Computed values

According to SevenNet-l3i5 (machine-learned potential), HgCdMg6F16 [C2/m, #12] has a transverse sound velocity vt of the polycrystalline aggregate of 2.906 km/s and a Debye temperature from elastic wave velocities of 415.6 K.

According to hybrid DFT (HSE06), the (110) facet of GeSe2 [I-42d, #122] (12.8 Å thick layer) has an ionization energy of 6.81 eV.

According to rev-vdW-DF2, the (010) facet of W3Ta [Cmmm, #65] (4.5 Å thick layer) has a calculated band gap of 0.00 eV.

According to DFT (r2SCAN), the (100) facet of CeAsS [P4/nmm, #129] (3.9 Å thick layer) has a WF of 4.60 eV.

At the DFT-PBEsol level, a (110)-oriented slab of InScN2 (t_film ≈ 9 Å, surface ∥ parent {100}_cubic, outermost Sc → Y) shows a WF of 3.36 eV.

At the MACE-MPA-0 (machine-learned potential) level, NiPtIr2Si4 [Pm, #6] shows a bulk modulus B of 191 GPa.

At the PW91 level, a neutral native C interstitial in Si4Ge3C [P-43m, #215] (32-atom simulation cell, with respect to the elemental phases) (remark: doubtful: it includes the strain energy of another functional's geometry) shows an energy of formation of 1.95 eV.

At the DFT-PBEsol level, Pb incorporated on the Ga sublattice in AlGaNP [P3m1, #156] (substitution level 1/9) shows a substitution energy of 1.24 eV.

According to DFT-PBE, the (11-20) facet of GaScO3 [R3c, #161] (10.5 Å thick layer) has a mean nearest-neighbour (NN) spacing of 1.946 Å, a vertical distance between the film's topmost and bottommost nuclei of 9.793 Å and a separation of the closest pair of atoms of 1.818 Å.

At the DFT (r2SCAN) level, the (010) surface of CoNiGeSi [Pmc21] (17.7 Å film) shows a density of states N(E) averaged over approximately EF ± 0.2 eV of 0.345 states/eV per atom.

According to PBEsol+D3, the (110) facet of chalcopyrite InCuS2 [I-42d, #122] (3.9 Å thick layer) has an ionization energy of 5.49 eV. Experimentally, InCuS2 (I-42d) has an ionisation energy of 5.05 eV.

At the DFT (LDA) level, the (110) facet of 3C-SiC [F-43m, #216] (10.8 Å layer with hydrogen surface passivation) shows a conduction band minimum below the vacuum level of 3.23 eV.

At the DFT (LDA) level, the (010) facet of cotunnite (PbCl2) [Pnma, #62] (4.5 Å thick layer) shows a calculated min. direct gap of 3.083 eV. As measured, bulk PbCl2 (orthorhombic, Pnma) has a band gap of 4.88 eV (298 K).

At the PET-OMat-S (machine-learned potential) level, a neutral Al-on-W antisite (next to 8 Al and 4 Ni) in Al5NiW2 [P4/mmm, #123] (32-atom simulation cell, with respect to the elemental phases) shows an energy of formation of 0.10 eV.

According to PW91, P incorporated on the Ge sublattice in WGe [P2_13, #198] (25% P-doped) has a density of states N(E) averaged over approximately EF ± 0.4 eV of 0.586 states/eV per atom.

At the rev-vdW-DF2 level, a sheet of SnGeS2Se2 (remark: doubtful) shows an ionization energy of 6.26 eV.

According to rSCAN, Rb [Im-3m, #229] has a density of states N(E) averaged over approximately EF ± 0.4 eV of 0.860 states/eV per atom.

At the DFT-PBEsol level, AlGa5PN5 [Cm, #8] shows a calculated band gap of 0.00 eV.

At the SevenNet-0 (machine-learned potential) level, Ni16Hf6Ge7 [Fm-3m, #225] shows a formation enthalpy of -0.61 eV atom⁻¹.

At the DFT (LDA) level, a 2D sheet of TiS2 [P-3m1, #164] (5-layer slab) shows a density of states N(E) averaged over approximately EF ± 0.2 eV of 0.200 states/eV per atom.

At the r²SCAN+D3(BJ)-ATM level, Ga2InAl7P10 [Pm, #6] (remark: doubtful: it includes the strain energy of another functional's geometry) shows a formation enthalpy of -0.64 eV atom⁻¹.

According to vdW-DF2, the (100) facet of ZnMg5O6 [C2/m, #12] (6.3 Å thick layer) (remark: doubtful: it includes the strain energy of another functional's geometry) has a surface energy of 0.91 J/m2.

According to DFT (LDA), the (010) facet of Pb5S4Se [Immm, #71] (5.9 Å thick layer) has an ionization energy of 4.55 eV.

At the DFT (r2SCAN) level, WSiC2 [P3m1] shows a formation enthalpy of 0.14 eV atom⁻¹.